DFT results

We ran MACE-MPA-0 (machine-learned potential) on ordered In0.5Ga0.5Sb0.5As0.5 (space group P3m1) and found that its energy of formation is -0.1 eV per atom.

We ran r²SCAN on NBT (space group Fm-3m) and found that its energy of formation is -2.6 eV per atom.

When C5 Mo2 Ta3 (space group Immm) is calculated with GGA-PBE, the energy of formation is -0.4 eV per atom.

We ran GGA-PBE on ordered Sn2.5Ge0.5C2 (space group Imm2) and found that its energy of formation is 0.8 eV per atom.

We ran GGA-PBE on Hf1 O4 V1 (space group I-4m2) and found that its energy of formation is -2.8 eV per atom.

When Mn8 Nd3 Sn4 (space group P63mc) is calculated with GGA-PBE, the energy of formation is -0.2 eV per atom.

We ran GGA-PBEsol on Bi1 In1 S3 (space group P21/m) and found that its energy of formation is -0.5 eV per atom.

When MoP (space group P-6m2) is calculated with GGA-PBEsol, the energy of formation is -0.8 eV per atom.